Compound & Space group & System & Method & Remark & Surface energy γ [J m-2] & measured \\
\hline
KNa$_2$P & Pmmn, #59 & (010) face, 16.0 Å thin film & PBEsol & - & 0.33 & - \\
CaO$_5$Sr$_4$ & I4/m, #87 & (001) face, 7.6 Å thin film & N12-SX & doubtful: it includes the strain energy of another functional's geometry & 0.57 & - \\
SbSe$_4$Sn$_2$ & Fdd2, #43 & (100) face, 3.5 Å thin film & r2SCAN+rVV10 & doubtful: it includes the strain energy of another functional's geometry & 0.37 & - \\
Al$_3$LaO$_6$ & C2/c, #15 & (001) face, 8.2 Å thin film & HISS & doubtful: it includes the strain energy of another functional's geometry & 1.76 & - \\
tolovkite (IrSbS) & P213 & (001) surface, 15.1 Å film & HSE06 & - & 1.31 & - \\
Al$_5$As$_2$Sb$_3$ & R3m, #160 & (11$\bar{2}$0) face, 6.3 Å thin film & PET-OMAD-S (machine-learned potential) & - & 0.64 & - \\
barium chromate & I4$_1$/amd, #141 & (110) face, 8.3 Å thin film & PET-OMAD-S (machine-learned potential) & - & 0.35 & - \\
Ca$_4$InPd & C2/c, #15 & (001) face, 11.2 Å thin film & r2SCAN+rVV10 & doubtful: it includes the strain energy of another functional's geometry & 0.78 & - \\
Sn4OF6 & P212121 & (001) surface, 8.0 Å film & HSE06 & - & 0.10 & - \\
AsN$_2$U$_2$ & P$\bar{3}$m1, #164 & (11$\bar{2}$0) face, 7.6 Å thin film & optB86b-vdW+SOC & doubtful: it includes the strain energy of another functional's geometry & 1.74 & - \\
AgZn$_4$ & C2/m, #12 & (001) face, 5.5 Å thin film & r2SCAN+SOC & doubtful: it includes the strain energy of another functional's geometry & 0.98 & - \\
BiMg$_2$N & R$\bar{3}$m, #166 & (11$\bar{2}$0) face, 6.6 Å thin film & r²SCAN & - & 1.18 & - \\
AsPVW & Pmn2$_1$, #31 & (010) face, 17.1 Å thin film & SevenNet-0 (machine-learned potential) & - & 1.56 & - \\
Mo$_2$Ta$_5$ & I4/mmm, #139 & (100) face, 4.8 Å thin film & r²SCAN & - & 3.08 & - \\
GeTiV & P4/nmm, #129 & (100) face, 10.6 Å thin film & PBEsol & - & 2.62 & - \\
Au$_2$Ga$_2$MgSr & P$\bar{3}$m1, #164 & (10$\bar{1}$0) face, 3.9 Å thin film & HSE06 & doubtful: it includes the strain energy of another functional's geometry & 1.01 & - \\
SrRhBi & P21/m & (100) surface, 10.9 Å film & HSE06 & doubtful: it includes the strain energy of another functional's geometry & 0.49 & - \\
AgPbSeF & P4/nmm & (100) surface, 4.1 Å film & r²SCAN & - & 0.38 & - \\
Ru$_3$Sc$_2$Si$_3$Ti & Amm2, #38 & (010) face, 11.6 Å thin film & r2SCAN+rVV10 & - & 2.55 & - \\
LaRu2Sb2 & I4/mmm & (101) surface, 8.2 Å film & MACE-MPA-0 (machine-learned potential) & - & 1.07 & - \\
NbInS2 & P-6m2 & (11-20) surface, 6.6 Å film & MACE-MPA-0 (machine-learned potential) & - & 0.96 & - \\
cobalt & P6/mmm, #191 & (10$\bar{1}$1) face, 9.8 Å thin film & r²SCAN & doubtful: it includes the strain energy of another functional's geometry & 2.10 & Co (Fm-3m): mean surface energy = 2.282 J/m² (high temperature, near melting point) \\
CuGa$_3$Gd & I4mm, #107 & (100) face, 8.2 Å thin film & PBEsol & - & 1.29 & - \\
NiAgSe3 & C2/m & (010) surface, 5.8 Å film & r²SCAN & - & 0.59 & - \\
Cd$_2$O$_6$WZn & P2$_1$/c, #14 & (010) face, 5.5 Å thin film & PET-MAD-S 1.6+D3(BJ) (machine-learned potential) & - & 1.00 & - \\
scandium(III) telluride & Fddd, #70 & (100) face, 8.1 Å thin film & PET-OMAD-S (machine-learned potential) & - & 0.71 & - \\
RhSc$_3$ & Pnma, #62 & (110) face, 7.8 Å thin film & WC & doubtful: it includes the strain energy of another functional's geometry & 1.59 & - \\
Pd2In & C2/m & (110) surface, 7.4 Å film & PET-OMAD-S (machine-learned potential) & - & 1.50 & - \\
Cl$_2$H$_2$MgO & Pnma, #62 & (001) face, 11.3 Å thin film & PBEsol+D3(BJ) & doubtful: it includes the strain energy of another functional's geometry & 1.04 & - \\
GeNiV & P2$_1$/m, #11 & (010) face, 10.1 Å thin film & vdW-DF3-opt2 & doubtful: it includes the strain energy of another functional's geometry & 2.20 & - \\
In$_3$Ir & Pnma, #62 & (110) face, 8.3 Å thin film & r²SCAN & - & 0.89 & - \\
Ga$_2$Pd$_2$ScY & P$\bar{3}$m1, #164 & (11$\bar{2}$0) face, 6.6 Å thin film & PET-OMAD-S (machine-learned potential) & - & 1.52 & - \\